α-Al2O3, (H_i + Zn_Al) complex, charge -1, spin 1/2, about C3 symmetry, nucleus: Al with 6 O at 1.88 to 1.97 Å and 1 H at 1.95 Å, 1.95 Å from the atom with the most spin
functional: DFT-HSE06
remark: this charge is never the stable one
e²qQ/h of ²⁷Al: 1.07 MHz
EFG asymmetry parameter η: 0.00
spin-up minus spin-down electron count in the atom's Voronoi cell: 0.002 electrons
Ns↑ − Ns↓ in the atom's PAW sphere: -0.003 electrons
p-projected spin magnetization within the atom's PAW sphere: -0.001 electrons
d-orbital spin population in the atom's PAW sphere: 0.005 electrons

hydroxylated monoclinic HfO2(-111) surface bearing 2.3 terminal OH and 2.3 bridging OH per nm², reaction O-H* + AlHMe2 → O-AlMe2* + H2 (first ligand exchange), simulation cell of area 1.31 nm²
functional: r2SCAN+rVV10
change in outward dipole moment per cell from the pre-reaction to the post-reaction surface (any gaseous product removed): -0.02 e Å

β-Ga2O3, (Si_Ga + Mg_Ga) complex, ground-state structure at each charge state q
functional: DFT-HSE06
remark: the supercell may bias an open shell's anisotropy; not checked against measurements
biaxial strain coefficient of the formation energy ((001) plane, tensile strain positive) in charge state +1, Fermi energy at the valence-band maximum: 1 meV/%
formation energy strain slope, uniaxial tension ∥ [100], q = +1, EF − E_VBM = 0: -8 meV/%

cubic ZnSe, (H_i + Al_Zn) complex, charge 0, C3v symmetry, local vibrational mode: the highest of 3, mainly a stretch of Al-H
functional: PBEsol at r2SCAN's lattice
harmonic vibrational frequency (64-site supercell, single k-point): 1611 cm^-1